Calculated properties

clean (110) surface of molybdenum, surface Mo atom (bonded to 10 Mo, and to C, O and Co of the adsorbate; 0.1 Å above the adsorbate-free surface's top heavy atom) beside the adsorbed product of the step Co(C5H5)(CO)* → Co(C5H5)* + CO* (earlier: CoCp(CO)2 dissociates at its bond to CO), coverage 0.89 × 10¹⁴ cm⁻² by PBEsol ΔSCF on r²SCAN+rVV10 geometries (remark: its lab check passed, but had no case like this; the product may have lower forms) → Mo 3d5/2 core-level binding energy relative to E_F (calibrated against one experimental peak) 227.88 eV, Mo 3d5/2 chemical shift referenced to the substrate's own Mo 3d5/2 line -0.02 eV
monoclinic HfO2(010) between Mo(110) electrodes, Mo atom (bonded to 2 O at 2.15 to 2.35 Å and 6 Mo at 2.65 to 3.08 Å; in the electrode's outer plane) in a stack by LAK ΔSCF on r²SCAN geometries (remark: atoms' shifts narrowly missed their lab check; one small model of the interface) → Mo 3d5/2 core-level binding energy referenced to E_F and calibrated against one experimental peak 228.09 eV, XPS binding-energy shift of Mo 3d referenced to the average line in the electrode's interior -0.09 eV
Ru(0001) with one hcp-bound O atom per four top-layer Ru atoms (2×2 periodicity), Mo atom (bonded to 5 Cl, and to O of the surface) of intact adsorbed MoCl5, coverage 0.99 × 10¹⁴ cm⁻² by PBEsol ΔSCF on r²SCAN+rVV10 geometries (remark: its lab check passed, but had no case like this; its calibration, in a metal, may not carry over; at best metastable, as a reacted form is lower; about the mean of a spin-split line; less sure for a transition metal in a compound) → Mo 3d5/2 core-level binding energy relative to E_F (calibrated against one experimental peak) 228.64 eV
bare, unpassivated (110) NiAl, Mo atom (bonded to 6 F, and to Ni of the surface) of intact adsorbed MoF6, coverage 1.08 × 10¹⁴ cm⁻² by PBEsol ΔSCF on r²SCAN+rVV10 geometries (remark: its lab check passed, but had no case like this; partly dissociated, with a bond stretched by over 18%; its calibration, in a metal, may not carry over; about the mean of a spin-split line; less sure for a transition metal in a compound) → Mo 3d5/2 core-level binding energy relative to E_F (calibrated against one experimental peak) 229.95 eV
pair of Mo(110) electrodes separated by amorphous Al2O3, Mo atom (bonded to 1 O at 2.27 Å, 8 Mo at 2.61 to 3.21 Å and 1 Al at 2.78 Å; in the electrode's outer plane) in a stack by PBEsol ΔSCF on r²SCAN geometries (remark: atoms' shifts narrowly missed their lab check; one small model of the interface; the stack has a lower, rebuilt form) → Mo 3d5/2 core-level binding energy referenced to E_F and calibrated against one experimental peak 227.95 eV, XPS binding-energy shift of Mo 3d referenced to the average line in the electrode's interior -0.18 eV, Mo 3d core-level shift in the initial-state approximation, referenced to the mean line inside the electrode -0.06 eV, final-state (screening) contribution to the Mo 3d binding-energy shift, referenced to the electrode-interior average -0.12 eV
zinc-blende ZnS(110), with one H2S for each top Zn, a third of them split into SH and H, Mo atom (in ClMoO2; bonded to 2 O and Cl, and to S of the surface) of the adsorbed product of the step S-H* + MoO2Cl2 → S-MoO2Cl* + HCl, coverage 0.82 × 10¹⁴ cm⁻² by r²SCAN ΔSCF on r²SCAN+rVV10 geometries (remark: its lab check passed, but had no case like this; the surface is metastable, as it has a lower form; its calibration, in a metal, may not carry over; the product may have lower forms; less sure, as electrons probably drifted into a level that the hole pulls down; functionals disagree widely; less sure for a transition metal in a compound) → molybdenum 3d5/2 ionisation energy referred to the adsorbate-free surface's vacuum level after calibration against a single measured line 236.39 eV
clean (111) surface of aluminum, Mo atom (in C5MoO5; bonded to 5 C, and to 3 Al of the surface) of the adsorbed product of the step Mo(CO)6 → Mo(CO)5* + CO*, coverage 0.91 × 10¹⁴ cm⁻² by PBEsol ΔSCF on r²SCAN+rVV10 geometries (remark: its lab check passed, but had no case like this; its calibration, in a metal, may not carry over; the product may have lower forms; less sure for a transition metal in a compound) → Mo 3d5/2 core-level binding energy relative to E_F (calibrated against one experimental peak) 228.35 eV
hydroxylated m-HfO2(-111) slab with 2.3 singly coordinated and 2.3 bridge-bonded OH groups per nm² of surface, Mo atom (in F4HMoO; bonded to 4 F and O, and to 2 O of the surface) of the adsorbed product of the step O-MoF5* + H2O → O-MoF4(OH)* + HF (earlier: MoF6 binds at O-H and loses F as HF), coverage 0.76 × 10¹⁴ cm⁻² by r²SCAN ΔSCF on r²SCAN+rVV10 geometries (remark: its lab check passed, but had no case like this; its calibration, in a metal, may not carry over; the product may have lower forms; less sure, as electrons probably drifted into a level that the hole pulls down; functionals disagree widely; less sure for a transition metal in a compound) → molybdenum 3d5/2 ionisation energy referred to the adsorbate-free surface's vacuum level after calibration against a single measured line 239.27 eV
TiSi2(001) (Strukturbericht C54, clean surface), Mo atom (bonded to 6 F, and to 2 Si of the surface) of intact adsorbed MoF6, coverage 0.64 × 10¹⁴ cm⁻² by PBEsol ΔSCF on r²SCAN+rVV10 geometries (remark: its lab check passed, but had no case like this; the thin slab distorts; the surface is metastable, as it has a lower form; partly dissociated, with a bond stretched by over 18%; its calibration, in a metal, may not carry over; at best metastable, as a reacted form is lower; a bond of the surface opens; less sure for a transition metal in a compound) → Mo 3d5/2 core-level binding energy relative to E_F (calibrated against one experimental peak) 229.11 eV
bare, unpassivated (100) MgO, Mo atom (bonded to 2 O and 2 Cl, and to O of the surface) of intact adsorbed MoO2Cl2, coverage 0.71 × 10¹⁴ cm⁻² by r²SCAN ΔSCF on r²SCAN+rVV10 geometries (remark: its lab check passed, but had no case like this; its calibration, in a metal, may not carry over; a bond of the surface opens; less sure, as electrons probably drifted into a level that the hole pulls down; functionals disagree widely; less sure for a transition metal in a compound) → molybdenum 3d5/2 ionisation energy referred to the adsorbate-free surface's vacuum level after calibration against a single measured line 236.75 eV
bare, unpassivated (110) RuAl, Mo atom (bonded to O and 4 Cl, and to Al and Ru of the surface) of intact adsorbed MoOCl4, coverage 1.00 × 10¹⁴ cm⁻² by r²SCAN ΔSCF on r²SCAN+rVV10 geometries (remark: its lab check passed, but had no case like this; its calibration, in a metal, may not carry over; at best metastable, as a reacted form is lower; less sure for a transition metal in a compound) → Mo 3d5/2 core-level binding energy relative to E_F (calibrated against one experimental peak) 228.59 eV
amorphous Al2O3 surface at a coverage of 7.2 OH per nm², Mo atom (bonded to O and 4 Cl, and to O of the surface) of intact adsorbed MoOCl4, coverage 0.90 × 10¹⁴ cm⁻² by r²SCAN ΔSCF on r²SCAN+rVV10 geometries (remark: its lab check passed, but had no case like this; one small patch, and a learned potential made the glass; the surface is metastable, as it has a lower form; its calibration, in a metal, may not carry over; less sure, as electrons probably drifted into a level that the hole pulls down; less sure for a transition metal in a compound) → molybdenum 3d5/2 ionisation energy referred to the adsorbate-free surface's vacuum level after calibration against a single measured line 238.28 eV
α-cristobalite SiO2(101) surface with 4.9 single silanol groups per nm², Mo atom (in CH3Cl3MoO; bonded to O and 3 Cl, and to 2 O of the surface) of the adsorbed product of the step O-MoCl4* + MeOH → O-MoCl3(OMe)* + HCl (earlier: MoCl5 binds at O-H and loses Cl as HCl), coverage 0.61 × 10¹⁴ cm⁻² by HSE06 ΔSCF on r²SCAN+rVV10 geometries (remark: its lab check passed, but had no case like this; its calibration, in a metal, may not carry over; the product may have lower forms; about the mean of a spin-split line; functionals disagree widely; less sure for a transition metal in a compound) → molybdenum 3d5/2 ionisation energy referred to the adsorbate-free surface's vacuum level after calibration against a single measured line 238.97 eV